First-principles data

MoPt2-type WPt2, Sb substituting for W, sublattice concentration 1/9
functional: BEEF-vdW
electronic DOS in a window of about ±0.4 eV centered on the Fermi energy: 0.551 states/eV per atom

In2Te5 (space group C2/m), sheet, 3 layers
functional: HSE06+D3
CBM depth below vacuum: 3.84 eV